DFT results

KAg2As (I41/amd) by HSE06+D3 => cell volume per atom 30.7 Å³ per atom